{"compound": "(103) tetragonal W2Ta3SiB2 surface", "space_group": "I4cm", "method": "r²SCAN", "surface formation energy [J m⁻²]": 3.38}